Simulation summary

1. zinc-blende MnSe in F-43m: the relaxation of a second structure type (r2SCAN) change in DFT band gap on transformation to the rock-salt structure -0.69 eV, change in volume ΔV/V_0 upon conversion to the B1 (rock salt) phase -20.0 %
2. LiCl in P63mc: the relaxation of a second structure type (r2SCAN) change in DFT band gap on transformation to the rock-salt structure 0.61 eV, change in volume ΔV/V_0 upon conversion to the B1 (rock salt) phase -18.3 %